DFT results

Ge(110) with a Sc$_2$Sb overlayer / r2SCAN with HSE06 band edges (remark: this method failed its lab check) / n-type SBH: 0.47 eV / p-type SBH: 0.18 eV
Ta$_3$Cr gate on a-Al$_2$O$_3$ / r2SCAN with HSE06 band edges (remark: a learned potential made the glass; doubtful) / p-type SBH: 4.618 eV
a-Ga$_{0.7}$Zr$_{0.3}$O$_{1.65}$/Si heterojunction / dielectric-dependent PBE0 (remark: a learned potential made the glass; this method failed its lab check) / calculated band-gap energy of the gate insulator: 5.302 eV
Sb(0001)/TaC(110) / r2SCAN+rVV10 / work of separation W$_{sep}$: 1.53 J/m² / adhesion energy W$_{ad}$ (capped at twice the metal's surface energy): 0.60 J/m² / wetting angle: 0 ° / interface spacing: 2.32 Å